crystal; symmetry; case; functional; remark; result
YPdSb; F-43m; on the lattice of YNiSb; DFT-r2SCAN; -; computed minimum direct band gap 1.377 eV
NbRuCoAl; P4mm; -2.4% biaxial strain in the (001) plane; DFT-PBEsol; doubtful; maximum distance from Co to its first-shell neighbors 3.105 Å